Simulation summary

Formula, Space group, Case, Method, Remark, Result
GaIn6Te4Se3, #8, "V_In^{0} (site 5 of 6), 42-atom cell", MS-PBEl, -, average DOS within approximately ±0.4 eV of the Fermi level 0.344 states/eV per atom
K2SCl6, #12, -, r²SCAN, -, computed maximum gap around the Fermi energy 2.176 eV; computed occupied-unoccupied gap 2.176 eV
PdNbTiHf, #99, -, HSE06, -, average DOS within approximately ±0.2 eV of the Fermi level 0.665 states/eV per atom; average band velocity magnitude at E_F 5.192 10⁵ m/s
ScHCl, #166, "V_H^{0}, 24-atom cell, from the pure elements", vdW-DF3-opt2, doubtful: it includes the strain energy of another functional's geometry, E_form 1.10 eV
Ta2NbTi2C5, #166, "V_Ta^{0}, 40-atom cell", r²SCAN, -, average DOS within approximately ±0.4 eV of the Fermi level 0.255 states/eV per atom
Ti3Ba3PO8, #1, middle pair, vdW-DF3-opt2, doubtful: it includes the strain energy of another functional's geometry, pair interaction energy (negative = attractive) -2.803 eV
RuTa5, #65, -, PBEsol, -, volume per atom 16.8 Å³ per atom
CrNb4ZrC6, #10, "V_Nb^{0} (site 2 of 2), 24-atom cell, from the pure elements", HSE06, not the ground state; doubtful: it includes the strain energy of another functional's geometry, E_form 7.08 eV
TiTaV2Ge2, P4mm, "Pb substituting for Ta, 1 in 4", LDA, doubtful: it includes the strain energy of another functional's geometry, ΔE_sub 4.05 eV
TaHf2S3Te3, -, "Bi_Te (site 2 of 3) in a sheet, 1 in 9", HSE06, doubtful, work function φ 4.52 eV
CdZnSeTe, Pmn21, "Ga substituting for Zn, 1 in 8", PBEsol, -, ΔE_sub 1.02 eV
NiPdIr2, #166, "(11-20) facet, 8.1 Å film", PBEsol, -, average DOS within approximately ±0.2 eV of the Fermi level 1.588 states/eV per atom
In5ZnMg4, #2, -, HSE06, -, average DOS within approximately ±0.4 eV of the Fermi level 0.340 states/eV per atom
SnAuBa, #44, "V_Au^{0}, 24-atom cell, from the pure elements", r²SCAN, -, E_form 1.30 eV
ZrPt4HgAu3, Fmm2, -, WC, doubtful: it includes the strain energy of another functional's geometry, formation energy per atom -0.31 eV atom⁻¹
CoCs3Cl5, #140, "Li_i^{0}, 36-atom cell", BEEF-vdW, -, total magnetic moment per cell 11 μB; largest local magnetic moment (spin contribution) 2.396 μB